Calculated properties

compound & space group & method & result \\
\hline
C$_{14}$H$_{14}$CdN$_{6}$O$_{3}$S$_{2}$ & No. 15 & r2SCAN+rVV10 & average Bader charge of Cd 1.26 e; average Bader charge of C 0.45 e; average Bader charge of O -1.26 e; average Bader charge of N -1.35 e; average Bader charge of H 0.29 e; average Bader charge of S 0.14 e \\
Ga1 O4 Sb1 & No. 109 & DFT (r2SCAN) & average Bader charge of Ga 2.06 e; average Bader charge of Sb 3.11 e; average Bader charge of O -1.29 e \\
Ca2 Ga2 In1 & No. 65 & DFT (r2SCAN) & average Bader charge of Ca 1.33 e; average Bader charge of In -1.02 e; average Bader charge of Ga -0.82 e \\
F7 La5 O4 & No. 5 & DFT (r2SCAN) & average Bader charge of La 2.25 e; average Bader charge of O -1.36 e; average Bader charge of F -0.83 e \\
Ce1 Er3 S6 & No. 11 & DFT (r2SCAN) & average Bader charge of Ce 1.90 e; average Bader charge of Er 1.98 e; average Bader charge of S -1.31 e \\
Ag1 N1 Sr2 & No. 160 & r2SCAN+rVV10 & average Bader charge of Sr 1.36 e; average Bader charge of Ag -0.78 e; average Bader charge of N -1.94 e \\
Co5 Mo1 Zr6 & No. 65 & DFT (r2SCAN) & average Bader charge of Zr 1.30 e; average Bader charge of Mo -1.37 e; average Bader charge of Co -1.29 e \\
Fe3 Ga1 Ni6 & No. 11 & DFT (r2SCAN) & average Bader charge of Fe 0.37 e; average Bader charge of Ni -0.24 e; average Bader charge of Ga 0.34 e \\
La1 Ni1 Zn3 & No. 63 & DFT (r2SCAN) & average Bader charge of La 1.45 e; average Bader charge of Ni -0.73 e; average Bader charge of Zn -0.24 e \\
Al2 Ir1 O6 & No. 136 & DFT (r2SCAN) & average Bader charge of Al 2.59 e; average Bader charge of Ir 2.26 e; average Bader charge of O -1.24 e \\
Ag8 In1 Mg2 & No. 44 & DFT (r2SCAN) & average Bader charge of Mg 1.55 e; average Bader charge of Ag -0.44 e; average Bader charge of In 0.43 e \\
CaPd12Sn3 & P4/mmm & DFT (r2SCAN) & average Bader charge of Ca 1.33 e; average Bader charge of Pd -0.33 e; average Bader charge of Sn 0.88 e \\
Ge1 In2 Na2 Se6 & No. 9 & r2SCAN+rVV10 & average Bader charge of Na 0.86 e; average Bader charge of In 1.16 e; average Bader charge of Ge 1.04 e; average Bader charge of Se -0.85 e \\
TlAg2InTe4 & I-4 & r2SCAN+rVV10 & average Bader charge of Tl 0.47 e; average Bader charge of Ag 0.14 e; average Bader charge of In 0.82 e; average Bader charge of Te -0.39 e \\
C$_{9}$H$_{8}$N$_{3}$O$_{5}$SV & No. 11 & r2SCAN+rVV10 & average Bader charge of V 2.20 e; average Bader charge of C 0.33 e; average Bader charge of O -1.10 e; average Bader charge of N -0.89 e; average Bader charge of H 0.32 e; average Bader charge of S 0.45 e \\
Hf1 Pd1 Pt6 & No. 123 & DFT (r2SCAN) & average Bader charge of Hf 2.01 e; average Bader charge of Pd 0.13 e; average Bader charge of Pt -0.36 e \\